Calculated properties

Zr-doped o-HfO2 (Pca2₁) at 25% of the cation sites, with the dopants layered in successive adjacent cation planes perpendicular to b (stress-free Hf24Zr8O64 cell, monodomain, 1 = long axis, 3 = polarization direction with fluorite as the nonpolar reference) was studied in r2SCAN+rVV10 (remark: not checked against measurements), where its piezoelectric constant d33 equals -2.3 pm/V, its piezoelectric constant d31 equals -2.4 pm/V, its piezoelectric constant d32 equals -2.1 pm/V, its piezoelectric constant d15 equals -2.4 pm/V, its piezoelectric constant d24 equals 6.9 pm/V and its piezoelectric constant d33,f of a clamped film (along c) equals -3.69 pm/V.

Gd-substituted wurtzite Al0.67Sc0.33N (16.7% cation-site substitution) (stress-free, Al24Sc16Gd8N48 SQS supercell, one configuration, monodomain) was studied in GGA-PBEsol (remark: the same calculation in r2SCAN+rVV10 missed its lab check), where its piezoelectric constant d33 equals 45.4 pm/V, its piezoelectric constant d31 equals -17.1 pm/V, its piezoelectric constant d15 equals -3.1 pm/V and its piezoelectric constant d33,f of a clamped film (along c) equals 18.30 pm/V.

wurtzite AlN co-doped with Zn (4.17% of cation sites) and Ti (4.17% of cation sites) (stress-free, Al44Zn2Ti2N48 SQS supercell, one configuration, monodomain) was studied in DFT-LDA (remark: the same calculation in r2SCAN+rVV10 missed its lab check), where its piezoelectric constant d33 equals 6.7 pm/V, its piezoelectric constant d31 equals -2.7 pm/V, its piezoelectric constant d15 equals -3.1 pm/V and its piezoelectric constant d33,f of a clamped film (along c) equals 4.87 pm/V.

Within r2SCAN+rVV10, wurtzite AlN co-doped with Ca (4.17% of cation sites) and V (2.08% of cation sites) (stress-free, Al45Ca2VN48 SQS supercell, one configuration, monodomain) (remark: this method missed its lab check) is found to have a piezoelectric constant d33 of 6.1 pm/V, a piezoelectric constant d31 of -2.5 pm/V, a piezoelectric constant d15 of -2.8 pm/V and a piezoelectric constant d33,f of a clamped film (along c) of 4.48 pm/V.

polar orthorhombic (Pca21) HfO2 with Ce on 3.12% of the cation sites (stress-free, one quasi-random Hf31CeO64 cell, single domain, axis 1 the long one and 3 along the polarization as counted from fluorite) was studied in HSE06 hybrid DFT (remark: not checked against measurements), where its piezoelectric constant d33 equals -1.8 pm/V, its piezoelectric constant d31 equals -3.8 pm/V, its piezoelectric constant d32 equals -1.5 pm/V, its piezoelectric constant d15 equals -3.3 pm/V, its piezoelectric constant d24 equals 5.5 pm/V and its piezoelectric constant d33,f of a clamped film (along c) equals -3.25 pm/V.

wurtzite Al0.67Sc0.33N co-doped with Ca (8.33% of cation sites) and Hf (8.33% of cation sites) (stress-free, Al24Sc16Hf4Ca4N48 SQS supercell, one configuration, monodomain) was studied in r2SCAN meta-GGA (remark: the same calculation in r2SCAN+rVV10 missed its lab check; uncertain, as one strain is very soft; functionals disagree widely), where its piezoelectric constant d33 equals 46.9 pm/V.

ZrO2:Dy (Pca2₁, 12.5% cation-site substitution, 3.12% of O sites vacant for charge balance) (at zero stress, single quasirandom Zr28Dy4O62 supercell without domain walls, tensor axes: 1 long axis, 3 along P (P = 0 in fluorite)) was studied in HSE06 hybrid DFT (remark: not checked against measurements; a more distorted form of the stress-free polar phase is lower), where its piezoelectric constant d33 equals -1.0 pm/V, its piezoelectric constant d31 equals -1.1 pm/V, its piezoelectric constant d32 equals -2.3 pm/V, its piezoelectric constant d15 equals -0.7 pm/V, its piezoelectric constant d24 equals 9.8 pm/V and its piezoelectric constant d33,f of a clamped film (along c) equals -2.06 pm/V.

Within GGA-PBEsol, o-HfO2:Zr (Pca2₁, 75% of cations) with the dopants filling successive neighbouring cation planes stacked along [100] (stress-free Zr24Hf8O64 cell, monodomain, 1 = long axis, 3 = polarization direction with fluorite as the nonpolar reference) (remark: not checked against measurements) is found to have a piezoelectric constant d33 of -2.4 pm/V, a piezoelectric constant d31 of -2.3 pm/V, a piezoelectric constant d32 of -2.7 pm/V, a piezoelectric constant d15 of -2.9 pm/V, a piezoelectric constant d24 of 8.9 pm/V and a piezoelectric constant d33,f of a clamped film (along c) of -4.07 pm/V.

Within r2SCAN+rVV10, Y,Sc-codoped polar orthorhombic (Pca2_1) ZrO2 with Y on 6.25% and Sc on 6.25% of the cation sites and compensating vacancies on 3.12% of the O sites (at zero stress, single quasirandom Zr28Y2Sc2O62 supercell without domain walls, tensor axes: 1 long axis, 3 along P (P = 0 in fluorite)) (remark: not checked against measurements; a more distorted form of the stress-free polar phase is lower) is found to have a piezoelectric constant d33 of -1.8 pm/V, a piezoelectric constant d31 of 1.5 pm/V, a piezoelectric constant d32 of -4.4 pm/V, a piezoelectric constant d15 of 0.3 pm/V, a piezoelectric constant d24 of 11.0 pm/V and a piezoelectric constant d33,f of a clamped film (along c) of -2.79 pm/V.

Within r2SCAN+rVV10, Mg-substituted wurtzite BeO (50% cation-site substitution) (stress-free, Be24Mg24O48 SQS supercell, one configuration, monodomain) (remark: not checked against measurements) is found to have a piezoelectric constant d33 of 23.9 pm/V, a piezoelectric constant d31 of -9.6 pm/V, a piezoelectric constant d15 of -2.4 pm/V and a piezoelectric constant d33,f of a clamped film (along c) of 11.98 pm/V.

Within DFT-LDA, ZrO2:(Gd,Ta) in the polar Pca2₁ phase, on 12.5% and 12.5% of cation sites respectively (at zero stress, single quasirandom Zr24Gd4Ta4O64 supercell without domain walls, tensor axes: 1 long axis, 3 along P (P = 0 in fluorite)) (remark: not checked against measurements; uncertain, as one strain is very soft) is found to have a piezoelectric constant d33 of -4.7 pm/V, a piezoelectric constant d31 of -1.2 pm/V, a piezoelectric constant d32 of -2.4 pm/V, a piezoelectric constant d15 of -2.1 pm/V and a piezoelectric constant d24 of 10.4 pm/V.

Within r2SCAN+rVV10, wurtzite AlN co-doped with Li (12.5% of cation sites) and Ta (12.5% of cation sites) (stress-free, Al36Li6Ta6N48 SQS supercell, one configuration, monodomain) (remark: this method missed its lab check; the gap is narrow, which makes responses unsure) is found to have a piezoelectric constant d33 of 15.7 pm/V, a piezoelectric constant d31 of -5.5 pm/V, a piezoelectric constant d15 of -2.1 pm/V and a piezoelectric constant d33,f of a clamped film (along c) of 9.71 pm/V.

Ga-substituted wurtzite Al0.83Sc0.17N (8.33% cation-site substitution) (stress-free, Al36Sc8Ga4N48 SQS supercell, one configuration, monodomain) was studied in r2SCAN meta-GGA (remark: the same calculation in r2SCAN+rVV10 missed its lab check), where its piezoelectric constant d33 equals 9.1 pm/V, its piezoelectric constant d31 equals -3.5 pm/V, its piezoelectric constant d15 equals -2.6 pm/V and its piezoelectric constant d33,f of a clamped film (along c) equals 6.16 pm/V.

wurtzite GaN co-doped with Zn (4.17% of cation sites) and Sn (4.17% of cation sites) (stress-free, Ga44Zn2Sn2N48 SQS supercell, one configuration, monodomain) was studied in r2SCAN meta-GGA (remark: the same calculation in r2SCAN+rVV10 missed its lab check), where its piezoelectric constant d33 equals 2.7 pm/V, its piezoelectric constant d31 equals -1.4 pm/V, its piezoelectric constant d15 equals -3.2 pm/V and its piezoelectric constant d33,f of a clamped film (along c) equals 2.00 pm/V.

Within HSE06 hybrid DFT, ZrO2:Dy (Pca2₁, 6.25% cation-site substitution, 1.56% of O sites vacant for charge balance) (at zero stress, single quasirandom Zr30Dy2O63 supercell without domain walls, tensor axes: 1 long axis, 3 along P (P = 0 in fluorite)) (remark: not checked against measurements) is found to have a piezoelectric constant d33 of -1.4 pm/V, a piezoelectric constant d31 of -3.4 pm/V, a piezoelectric constant d32 of -2.7 pm/V, a piezoelectric constant d15 of -3.7 pm/V, a piezoelectric constant d24 of 7.5 pm/V and a piezoelectric constant d33,f of a clamped film (along c) of -3.23 pm/V.

polar orthorhombic (Pca21) ZrO2 with Lu on 6.25% of the cation sites and Ta on 6.25% of the cation sites (stress-free, one quasi-random Zr28Lu2Ta2O64 cell, single domain, axis 1 the long one and 3 along the polarization as counted from fluorite) was studied in GGA-PBEsol (remark: not checked against measurements), where its piezoelectric constant d33 equals -2.4 pm/V, its piezoelectric constant d31 equals -2.7 pm/V, its piezoelectric constant d32 equals -2.8 pm/V, its piezoelectric constant d15 equals -3.0 pm/V, its piezoelectric constant d24 equals 9.8 pm/V and its piezoelectric constant d33,f of a clamped film (along c) equals -4.23 pm/V.

In-substituted wurtzite AlN (8.33% cation-site substitution) (stress-free, Al44In4N48 SQS supercell, one configuration, monodomain) was studied in r2SCAN meta-GGA (remark: the same calculation in r2SCAN+rVV10 missed its lab check), where its piezoelectric constant d33 equals 4.9 pm/V, its piezoelectric constant d31 equals -2.1 pm/V, its piezoelectric constant d15 equals -2.8 pm/V and its piezoelectric constant d33,f of a clamped film (along c) equals 3.75 pm/V.

Within HSE06 hybrid DFT, Mg-substituted wurtzite ZnO (33.3% cation-site substitution) (stress-free, Zn32Mg16O48 SQS supercell, one configuration, monodomain) (remark: the same calculation in r2SCAN+rVV10 missed its lab check) is found to have a piezoelectric constant d33 of 12.3 pm/V, a piezoelectric constant d31 of -5.6 pm/V, a piezoelectric constant d15 of -9.1 pm/V and a piezoelectric constant d33,f of a clamped film (along c) of 6.65 pm/V.

Within DFT-LDA, wurtzite GaN co-doped with Li (4.17% of cation sites) and Nb (4.17% of cation sites) (stress-free, Ga44Li2Nb2N48 SQS supercell, one configuration, monodomain) (remark: the same calculation in r2SCAN+rVV10 missed its lab check) is found to have a piezoelectric constant d33 of 3.5 pm/V, a piezoelectric constant d31 of -1.7 pm/V, a piezoelectric constant d15 of -3.4 pm/V and a piezoelectric constant d33,f of a clamped film (along c) of 2.54 pm/V.

Within HSE06 hybrid DFT, Hf0.5Zr0.5O2:Zn (Pca2₁, 6.25% cation-site substitution, 3.12% of O sites vacant for charge balance) (at zero stress, single quasirandom Hf15Zr15Zn2O62 supercell without domain walls, tensor axes: 1 long axis, 3 along P (P = 0 in fluorite)) (remark: not checked against measurements) is found to have a piezoelectric constant d33 of -0.7 pm/V, a piezoelectric constant d31 of -2.9 pm/V, a piezoelectric constant d32 of -2.0 pm/V, a piezoelectric constant d15 of -1.2 pm/V, a piezoelectric constant d24 of 8.1 pm/V and a piezoelectric constant d33,f of a clamped film (along c) of -2.05 pm/V.

Within DFT-LDA, wurtzite AlN co-doped with Ca (8.33% of cation sites) and Zr (8.33% of cation sites) (stress-free, Al40Ca4Zr4N48 SQS supercell, one configuration, monodomain) (remark: the same calculation in r2SCAN+rVV10 missed its lab check) is found to have a piezoelectric constant d33 of 11.1 pm/V, a piezoelectric constant d31 of -4.5 pm/V, a piezoelectric constant d15 of -4.2 pm/V and a piezoelectric constant d33,f of a clamped film (along c) of 7.05 pm/V.

polar orthorhombic (Pca21) Hf0.5Zr0.5O2 with Al on 12.5% of the cation sites, Si on 6.25% of the cation sites and compensating vacancies on 3.12% of the O sites (stress-free, one quasi-random Hf13Zr13Al4Si2O62 cell, single domain, axis 1 the long one and 3 along the polarization as counted from fluorite) was studied in DFT-LDA (remark: not checked against measurements; uncertain, as one strain is very soft; functionals disagree widely), where its piezoelectric constant d33 equals -1.7 pm/V.

wurtzite AlN co-doped with Be (4.17% of cation sites) and Si (4.17% of cation sites) (stress-free, Al44Be2Si2N48 SQS supercell, one configuration, monodomain) was studied in HSE06 hybrid DFT (remark: the same calculation in r2SCAN+rVV10 missed its lab check), where its piezoelectric constant d33 equals 5.0 pm/V, its piezoelectric constant d31 equals -2.0 pm/V, its piezoelectric constant d15 equals -2.3 pm/V and its piezoelectric constant d33,f of a clamped film (along c) equals 3.89 pm/V.

ZrO2:(In,Nb) in the polar Pca2₁ phase, on 6.25% and 6.25% of cation sites respectively (at zero stress, single quasirandom Zr28In2Nb2O64 supercell without domain walls, tensor axes: 1 long axis, 3 along P (P = 0 in fluorite)) was studied in GGA-PBEsol (remark: not checked against measurements), where its piezoelectric constant d33 equals -2.4 pm/V, its piezoelectric constant d31 equals -4.1 pm/V, its piezoelectric constant d32 equals -2.7 pm/V, its piezoelectric constant d15 equals -3.7 pm/V, its piezoelectric constant d24 equals 10.0 pm/V and its piezoelectric constant d33,f of a clamped film (along c) equals -4.54 pm/V.

the wurtzite polymorph of AlN with P substituting for 2.08 of every 100 anions (Al48PN47 supercell, cell relaxed to zero stress, no domain walls) was studied in DFT-LDA (remark: the same calculation in r2SCAN+rVV10 missed its lab check), where its piezoelectric constant d33 equals 6.1 pm/V, its piezoelectric constant d31 equals -2.5 pm/V, its piezoelectric constant d15 equals -3.2 pm/V and its piezoelectric constant d33,f of a clamped film (along c) equals 4.54 pm/V.

Within r2SCAN meta-GGA, polar orthorhombic (Pca21) Hf0.5Zr0.5O2 with Ba on 3.12% of the cation sites and compensating vacancies on 1.56% of the O sites (stress-free, one quasi-random Zr16Hf15BaO63 cell, single domain, axis 1 the long one and 3 along the polarization as counted from fluorite) (remark: not checked against measurements) is found to have a piezoelectric constant d33 of -1.7 pm/V, a piezoelectric constant d31 of -3.8 pm/V, a piezoelectric constant d32 of -3.1 pm/V, a piezoelectric constant d15 of -4.0 pm/V, a piezoelectric constant d24 of 6.8 pm/V and a piezoelectric constant d33,f of a clamped film (along c) of -3.69 pm/V.

wurtzite GaN with Be on 25% of the cation sites and Si on 25% of the cation sites (stress-free, one quasi-random Ga24Be12Si12N48 cell, single domain) was studied in GGA-PBEsol (remark: the same calculation in r2SCAN+rVV10 missed its lab check), where its piezoelectric constant d33 equals 1.9 pm/V, its piezoelectric constant d31 equals -0.9 pm/V, its piezoelectric constant d15 equals -1.6 pm/V and its piezoelectric constant d33,f of a clamped film (along c) equals 1.48 pm/V.

polar orthorhombic (Pca21) HfO2 with Bi on 12.5% of the cation sites and compensating vacancies on 3.12% of the O sites (stress-free, one quasi-random Hf28Bi4O62 cell, single domain, axis 1 the long one and 3 along the polarization as counted from fluorite) was studied in GGA-PBEsol (remark: not checked against measurements), where its piezoelectric constant d33 equals -2.4 pm/V, its piezoelectric constant d31 equals -4.6 pm/V, its piezoelectric constant d32 equals -2.8 pm/V, its piezoelectric constant d15 equals -9.5 pm/V, its piezoelectric constant d24 equals 7.9 pm/V and its piezoelectric constant d33,f of a clamped film (along c) equals -4.68 pm/V.

Within r2SCAN meta-GGA, wurtzite GaN with Zn on 12.5% of the cation sites and Mo on 4.17% of the cation sites (stress-free, one quasi-random Ga40Zn6Mo2N48 cell, single domain) (remark: the same calculation in r2SCAN+rVV10 missed its lab check) is found to have a piezoelectric constant d33 of 2.9 pm/V, a piezoelectric constant d31 of -1.4 pm/V, a piezoelectric constant d15 of -2.5 pm/V and a piezoelectric constant d33,f of a clamped film (along c) of 2.11 pm/V.

Within r2SCAN meta-GGA, polar orthorhombic (Pca21) ZrO2 with La on 12.5% of the cation sites and F on 6.25% of the anion sites (stress-free, one quasi-random Zr28La4O60F4 cell, single domain, axis 1 the long one and 3 along the polarization as counted from fluorite) (remark: not checked against measurements) is found to have a piezoelectric constant d33 of -1.4 pm/V, a piezoelectric constant d31 of -5.6 pm/V, a piezoelectric constant d32 of -1.8 pm/V, a piezoelectric constant d15 of -4.5 pm/V, a piezoelectric constant d24 of 8.2 pm/V and a piezoelectric constant d33,f of a clamped film (along c) of -3.68 pm/V.

Gd,Si-codoped polar orthorhombic (Pca2_1) HfO2 with Gd on 12.5% and Si on 6.25% of the cation sites and compensating vacancies on 3.12% of the O sites (at zero stress, single quasirandom Hf26Gd4Si2O62 supercell without domain walls, tensor axes: 1 long axis, 3 along P (P = 0 in fluorite)) was studied in GGA-PBEsol (remark: not checked against measurements; the polar phase is strongly distorted; functionals disagree widely), where its piezoelectric constant d33 equals -63.1 pm/V and its piezoelectric constant d33,f of a clamped film (along c) equals -36.90 pm/V.

Y-substituted wurtzite GaN (25% cation-site substitution) (stress-free, Ga36Y12N48 SQS supercell, one configuration, monodomain) was studied in GGA-PBEsol (remark: the same calculation in r2SCAN+rVV10 missed its lab check), where its piezoelectric constant d33 equals 12.4 pm/V, its piezoelectric constant d31 equals -5.4 pm/V, its piezoelectric constant d15 equals -5.1 pm/V and its piezoelectric constant d33,f of a clamped film (along c) equals 7.21 pm/V.